Calculated properties

CsRb2At3 (space group P-3m1), (0001) biaxial strain, ε = +0.5%; DSH; calculated lowest direct bandgap 5.469 eV